{"formula": "non-crystalline In-Zn oxide of metal composition In:Zn = 1:2", "case": "O atom (bonded to 1 In and 3 Zn; 3.01 Å from the defect) at interstitial H (charge -1; as a hydroxyl; nearest metals Zn at 2.5 Å, In at 2.8 Å, Zn at 2.9 Å, Zn at 3.1 Å and In at 3.1 Å)", "xc": "r2SCAN", "remark": "not checked against measurements; a learned potential made the glass; it may ionize in a larger cell; metals trap two of the electrons, and in HSE06 such forms are almost never as stable as charge +1; without the cell's charged background, about 0.2 eV higher per unit of positive charge; with the core hole its sign may differ", "initial-state ΔBE(O 1s) vs. the O mean in the defect-free film [eV]": -0.09, "O 1s binding energy shift without final-state effects, relative to the same atom in the absence of the defect [eV]": 0.04}
{"formula": "ZrSiO4", "sg": "I41/amd", "case": "interstitial H, net spin 1 μB at charge 0 and 0 μB at charge -1, in a metastable form at charge 0", "xc": "r2SCAN", "remark": "one charge is never the lowest (negative U); this method missed its lab check", "(0/1−) level relative to the valence band maximum [eV]": 2.58, "(0/1−) level's depth below the conduction band minimum [eV]": 2.65}
{"formula": "Al_4 on clean TaC(100)", "case": "lowest flat-lying form", "xc": "r²SCAN+rVV10", "shortest Al-Al bond length in the cluster [Å]": 2.96, "shortest bond length to surface C [Å]": 2.03, "total Bader charge of the cluster [e]": 2.26, "cluster net spin magnetic moment from Hirshfeld analysis [Bohr magnetons]": 0.0, "adhesion energy of the cluster to the support, without cluster relaxation energy (positive = attractive) [eV]": 9.01}
{"formula": "cubic zinc-blende ZnO with 16.7% of the cations substituted by Li and 16.7% by In", "case": "stress-free, one quasi-random Zn32Li8In8O48 cell", "xc": "r²SCAN+rVV10", "mean net Bader charge of Zn [e]": 1.27, "mean net Bader charge of In [e]": 1.81, "mean net Bader charge of Li [e]": 0.89, "mean net Bader charge of O [e]": -1.30}
{"formula": "wurtzite CdSe (P6₃mc) containing 1.1×10²¹ cm⁻³ of In on the Cd site (6.25% substitution)", "case": "periodic array of neutral dopants, at the undoped r2SCAN+rVV10 lattice, no spin-orbit coupling", "xc": "HSE06 on r²SCAN geometries", "remark": "not checked against measurements; the mass is rough, as the band is strongly mixed", "band velocity renormalization v/v_undoped at the Fermi surface (corrected for Brillouin-zone folding)": 0.97}
{"formula": "the gas-phase silylation NiCl2 + SiH2Cl2 → Ni(SiHCl2)Cl + HCl", "xc": "transition-state theory with Eckart tunneling on CCSD(T)//ωB97X-D3(BJ) (ωB97X-V for some structures)", "remark": "not checked against measurements; a large T1 diagnostic; needs a change of spin, so may be far slower; another path, which needs no crossing of spins, may set the rate; its basis overbinds saddles with such heavy atoms, so the barrier is probably too low", "log10 k_HPL (singlet pathway, T = 100 °C, k in cm³/molecule/s)": -18.0, "log10 k_HPL (singlet pathway, T = 200 °C, k in cm³/molecule/s)": -16.6, "log10 k_HPL (singlet pathway, T = 300 °C, k in cm³/molecule/s)": -15.9, "log10 k_HPL (singlet pathway, T = 400 °C, k in cm³/molecule/s)": -15.4}
{"formula": "non-crystalline In-Ga oxide of metal composition In:Ga = 1:5", "case": "O atom (neighbours Ga at 1.96 Å (which has 4 O), Ga at 1.98 Å (5 O), Ga at 2.07 Å (6 O), In at 2.28 Å (5 O); 2.75 Å from the defect) at an O vacancy holding one H (charge 0; as H on metal; the missing O was bonded to 3 Ga; nearest metals Ga at 1.8 Å, Ga at 2.1 Å, Ga at 2.1 Å, In at 3.2 Å and Ga at 3.4 Å)", "xc": "LAK on r²SCAN geometries", "remark": "not checked against measurements; a learned potential made the glass; it may ionize in a larger cell; this form is never the stable one in HSE06", "contact hyperfine parameter for O-17 [MHz]": -53.6, "¹⁷O hyperfine coupling Axx (smallest-magnitude principal value) [MHz]": -46.4, "oxygen-17 principal hyperfine parameter A of intermediate magnitude [MHz]": -46.5, "¹⁷O hyperfine tensor eigenvalue of greatest magnitude [MHz]": -68.0}
{"formula": "Cl adatom on a freestanding BiOCl monolayer", "xc": "dielectric-dependent range-separated hybrid r²SCAN", "remark": "the defect holds the carrier little better than the perfect sheet does; a charge is only barely stable; such values missed their lab check", "(1−/2−) level relative to the valence band maximum [eV]": 4.85, "(1−/2−) level's depth below the conduction band minimum [eV]": 0.08, "defect level ε(-1/-2) with respect to the vacuum level [eV]": -3.95}
{"formula": "cubic Mo3Si", "sg": "Pm-3n, #223", "case": "Co_Si center, rich limits set by the pure elements or spontaneous vacancies, ignoring other compounds", "xc": "RPBE on r²SCAN geometries", "remark": "not checked against measurements", "heat of solution of bulk cobalt at the Mo-rich limit [eV]": 0.21, "heat of solution of bulk cobalt at the Si-rich limit [eV]": 1.43}
{"formula": "hydroxylated (-111)-oriented monoclinic ZrO2 surface with 4.5 × 10¹⁴ bridging OH/cm²", "case": "band of the O-H stretch of OH bonded to Hf and two Zr (one mode per cell) at the reacting site after the step O-H* + O-HfCl3* → (O)2HfCl2* + HCl (earlier: HfCl4 binds at O-H and loses Cl as HCl), 1.3 nm² cell", "xc": "PBEsol", "remark": "such values missed their lab check in r2SCAN+rVV10; the product may have lower forms", "vibrational frequency in the harmonic approximation [cm-1]": 3617}
{"formula": "gaseous pyridine", "xc": "G0W0@ωB97X-D3(BJ)//ωB97X-D3(BJ)", "binding energy of occupied level 7, counted from the highest, with levels of like energy grouped [eV]": 15.0, "binding energy of occupied level 8, counted from the highest, with levels of like energy grouped [eV]": 16.2, "binding energy of occupied level 9, counted from the highest, with levels of like energy grouped [eV]": 16.3, "binding energy of occupied level 10, counted from the highest, with levels of like energy grouped [eV]": 17.9}
{"formula": "zircon-type HfSiO4", "case": "B_Si-N_O complex, in its lowest form at each charge", "xc": "r2SCAN", "remark": "the supercell may bias an open shell's anisotropy; not checked against measurements", "lowest eigenvalue of the elastic dipole tensor in charge state -1, with the Fermi level at the VBM (positive for lattice expansion) [eV]": -9.1, "median eigenvalue of Pij for q = -1 and EF = Ev (positive = lattice expansion) [eV]": -7.1, "largest eigenvalue of the defect force-dipole tensor at charge -1, with the Fermi level at the valence band edge (positive when the defect expands the lattice) [eV]": -2.6}
{"formula": "gas-phase dissociation Hf(SMe)4⁺ → Hf(SMe)3 + SMe⁺ (rearranged)", "xc": "ωB97M-V//ωB97X-D3(BJ)", "remark": "not checked against measurements", "reaction energy for dissociation at 0 K [eV]": 3.60}
{"formula": "Ru", "sg": "P63/mmc, #194", "case": "ordered Mn-for-Ru substitution (1 per 16 Ru sites), neutral Ru15Mn cell of symmetry P-6m2", "xc": "PBEsol", "average lattice constant a (per host unit cell) [Å]": 2.681, "c_avg (host-cell basis) [Å]": 4.234}
{"formula": "gaseous CrS", "case": "name: chromium monosulfide", "xc": "binary-encounter-Bethe (BEB) theory on Hartree-Fock orbitals with an ωB97M-V threshold", "remark": "not checked against measurements; its ionization threshold is unsure; spin-contaminated", "total EI cross section (8 eV) [Å²]": 0.0768, "total EI cross section (10 eV) [Å²]": 0.612, "total EI cross section (12 eV) [Å²]": 1.44, "total EI cross section (15 eV) [Å²]": 2.85}
{"formula": "gas-phase reaction CoH(PF3)4 → CoH(PF3)3 + PF3", "xc": "a collision-limit estimate on ωB97M(2)//PBE0-D3(BJ) with Lindemann falloff", "remark": "not checked against measurements", "log k upper limit (base 10, k in s⁻¹) at 300 °C and 100 Pa N2": -1.4}
{"formula": "non-crystalline In-Ga oxide of metal composition In:Ga = 1:2", "case": "O atom (bonded to 2 In and 2 Ga; to 1 In and 2 Ga without the defect; 2.84 Å from the defect) at interstitial H (charge -1; as H on metal; nearest metals Ga at 1.8 Å, In at 2.0 Å, In at 2.1 Å, Ga at 3.0 Å and Ga at 3.6 Å)", "xc": "LAK on r²SCAN geometries", "remark": "such values missed their lab check; a learned potential made the glass; usually not the lowest form at this charge", "¹⁷O quadrupole coupling constant (C_Q) [MHz]": -2.15}
{"formula": "amorphous oxide with a metal composition of In:Ga:Zn = 2:1:1", "case": "In atom (neighbours O at 2.08, 2.11, 2.12, 2.13 and 2.17 Å; nearest metal Zn at 2.96 Å; 2.32 Å from the defect) at an O vacancy (charge +2; the missing O was bonded to 2 In and 1 Ga; nearest metals In at 2.0 Å, In at 2.3 Å, Ga at 2.5 Å, In at 3.1 Å and In at 3.4 Å)", "xc": "LAK ΔSCF on r²SCAN geometries", "remark": "not checked against measurements; a learned potential made the glass; includes a lasting rearrangement of the glass; without the cell's charged background, about 0.2 eV higher per unit of positive charge", "EB(In 3d) − ⟨EB(In 3d, defect-free film)⟩ [eV]": 0.17}
{"formula": "CH2CH(ads) → CH2C(ads) + H(ads) on the Rh(100) surface", "xc": "r²SCAN+rVV10//rev-vdW-DF2", "remark": "the same calculation in rev-vdW-DF2 missed its lab check", "activation energy (Ea) relative to the adsorbed reactant state [eV]": 0.42}
{"formula": "α-phase Ga2O3 (R-3c) where Cl occupies 1.04% of the O sites, dopant density 6.5 × 10²⁰ cm⁻³", "case": "periodic array of neutral dopants, at the undoped r2SCAN lattice, no spin-orbit coupling", "xc": "LAK on r²SCAN geometries", "remark": "not checked against measurements", "electron Fermi energy (EF − Ec) with the donors replaced by host atoms and their electrons compensated by jellium [eV]": 0.865}
{"formula": "orthorhombic CoYSi2", "sg": "Cmcm, #63", "case": "averaged over orientations, single crystal with fully diffuse surfaces", "xc": "r²SCAN + a Boltzmann size-effect model", "remark": "not checked against measurements; its bulk resistivity comes from a calculation that missed its lab check", "resistivity of a 5 nm wide square wire at 295 K [μΩ·cm]": 74.8, "resistivity of a 10 nm wide square wire at 295 K [μΩ·cm]": 55.0, "resistivity of a 20 nm wide square wire at 295 K [μΩ·cm]": 45.3, "resistivity of a 50 nm wide square wire at 295 K [μΩ·cm]": 40.0}
{"formula": "corundum (Al2O3)", "case": "La_Al-H_i complex, charge +1", "xc": "r2SCAN", "remark": "such values missed their lab check", "initial-state shift in O 1s core-electron binding energy (ΔCEBE) from its perfect-crystal value, for a single atom 4.5 Å from the defect center [eV]": 0.57}
{"formula": "zinc-blende GaAs", "sg": "F-43m", "case": "O on As's site next to Te on As's site, charge +1, spin 1/2, about C1 symmetry, nucleus: As with 4 Ga at 2.42 to 2.46 Å, 2.46 Å from the atom with the most spin", "xc": "HSE06", "remark": "this charge is never the stable one", "⁷⁵As nuclear quadrupole coupling constant [MHz]": -17.4, "asymmetry parameter of the electric-field-gradient (EFG) tensor": 0.44, "local spin population from Voronoi analysis [electrons]": 0.055, "s-orbital spin population in the atom's PAW sphere [electrons]": 0.004, "Np↑ − Np↓ in the atom's PAW sphere [electrons]": 0.021, "d contribution to the site's PAW-sphere spin magnetisation [electrons]": 0.002}
{"formula": "bond scission in Ru(CO)4* to give Ru(CO)3* and CO* on Al-terminated RuAl(100) with a pre-existing H adlayer of 13.0 atoms per nm²", "case": "1.07 nm² cell", "xc": "optB88-vdW//rev-vdW-DF2", "remark": "the same calculation in rev-vdW-DF2 missed its lab check on clean surfaces' barriers; the layer rearranges into a higher form than its reference, and a lower one may exist; it may split as it lands; the saddle has no imaginary mode on a rigid slab", "activation energy (Ea) relative to the adsorbed reactant state [eV]": 0.11}
{"formula": "δ-phase ZnCl2(100)", "case": "reaction Zn(SMe2)2* + 2 Cl* → Zn vacancy + ZnCl2(SMe2)2(g) at a top Zn atom (originally bonded to 4 Cl), 1.82 nm² cell", "xc": "ωB97M-V//r²SCAN+rVV10", "remark": "not checked against measurements; a state may be metastable", "energy cost of releasing the etch product from the surface into the gas phase [eV]": 1.96}
{"formula": "anatase TiO2", "case": "interstitial lanthanum diffusion, path: the lowest for long-range travel within one plane, charge +3", "xc": "PBEsol", "remark": "a rival form or path lies close; not checked against measurements", "pressure derivative of the migration barrier, dE_m/dP [Å³]": -8.7, "dE_m/dε for in-plane biaxial strain, (001) plane (ε > 0 in tension) [meV/%]": -4, "min. dE_m/dε over orientations (uniaxial stress ∥ [100], tensile ε > 0) [meV/%]": -48, "highest change in migration barrier per unit tensile strain over all orientations, uniaxial stress along [100] [meV/%]": 44}
{"formula": "H-covered Ge(100)-p(2×1) with all dimers doubly occupied (one H per dimer Ge)", "case": "surface Ge atom (bonded to 3 Ge, and to Al of the adsorbate; 0.1 Å above the adsorbate-free surface's top heavy atom) beside the adsorbed product of the step Ge-H* + AlMe2(OiPr) → Ge-AlMe(OiPr)* + CH4, coverage 0.78 per nm²", "xc": "HSE06 ΔSCF on r²SCAN+rVV10 geometries", "remark": "its lab check passed, but had no case like this; a 3p hole stands in for the 3d one; the product may have lower forms", "Ge 3d5/2 core ionization energy (relative to the vacuum level of the surface with no adsorbate, calibrated using one experimental peak) [eV]": 33.52, "XPS chemical shift of Ge 3d5/2 from the substrate component [eV]": -0.18}
{"formula": "OsAl", "sg": "Pm-3m", "case": "free-standing 0.8 nm diameter [110] nanowire, 16 atoms per repeat, as Al8Os8, 300 K, current along the wire", "xc": "r2SCAN", "remark": "not checked against measurements; partly reconstructed from the ideal cut; magnetic here, unlike the bulk, perhaps spuriously; functionals differ widely on its moments; its moments gain little, and may vanish with more k-points", "ballistic conductance Gb [G₀]": 4.30, "area-normalized ballistic conductance [×10¹⁵ S/m²]": 0.655, "ballistic conductance per unit area relative to bulk": 0.482, "conductivity normalised by its bulk value at the same constant τ": 0.274, "relative contribution of the majority spin channel to the total ballistic conductance [%]": 43}
{"formula": "InGaZnO4 (space group R3m) with 4% Nb substitution on the Ga sublattice (4.9×10²⁰ cm⁻³)", "case": "crystal with Ga and Zn in separate layers, periodic array of neutral dopants, at the undoped r2SCAN lattice, site symmetry m, no spin-orbit coupling", "xc": "LAK on r²SCAN geometries", "remark": "not checked against measurements", "rms electron–impurity matrix element times supercell volume at momentum transfer 0.50 Å⁻¹, 0.80 eV from the band edge [eV Å³]": 4}
{"formula": "aqueous-phase scission of the silicon–oxygen bond in SiF3-OSi(OH)3 (a molecular model for SiO2) by HF", "case": "no further explicit waters, etchant at 1 mol/L, associative path", "xc": "B3LYP-D4/C-PCM", "remark": "this method missed its lab check", "ΔG at 25 °C from the lower to the upper of the two points defining the ωB97M-V barrier [kJ/mol]": 111.4}
{"formula": "amorphous In-Ga-Zn oxide (In:Ga:Zn = 2:3:1)", "case": "O atom (bonded to 2 In and 1 Ga at 2.00 to 2.09 Å), defect-free, quenched sample 8", "xc": "r2SCAN", "remark": "such values missed their lab check; a learned potential made the glass", "¹⁷O quadrupole coupling constant (C_Q) [MHz]": 3.46, "EFG tensor asymmetry": 0.62}
{"formula": "the aqueous cleavage of the Si-O bond of Si(OSiH3)2(O⁻)-OSiH3 (a cluster model of SiO2 in an alkali) by water", "case": "3 further explicit waters, in pure water, associative path", "xc": "ωB97M-V/SMD//B3LYP-D4", "remark": "this method missed its lab check", "gas-phase electronic contribution to the activation free energy at 25 °C [kJ/mol]": 33.3, "implicit solvation contribution to the free energy barrier at 25 °C [kJ/mol]": 19.3, "ZPE contribution to ΔG‡ at 25 °C [kJ/mol]": 3.4, "thermal contribution to the activation enthalpy (excluding zero-point energy) at 25 °C [kJ/mol]": -7.1, "contribution of the entropy of activation to ΔG‡ at 25 °C (−TΔS‡) [kJ/mol]": 19.7}